Simulation summary

BLYP predicts that monoclinic La4GaSb (C2/c, no. 15) has a volume of 34.6 A^3/atom. DFT (r2SCAN) gives tetragonal SrCaMnO4 (I4mm, no. 107) a calculated largest eigenvalue gap in the neighborhood of the Fermi level of 1.280 eV and a calculated HOMO-LUMO energy gap ΔE_HL of 1.280 eV.